First-principles data

Q: What does TASK give for Hg₃SeS₂ in Cc?
A: The theoretical difference between the minimum direct gap and the fundamental gap with the TASK functional is 0.00 eV.

Task: estimate the TASK result for Y₃InS₆ in Cmc2₁.
Answer: theoretical difference between the minimum direct gap and the fundamental gap with the TASK functional 0.20 eV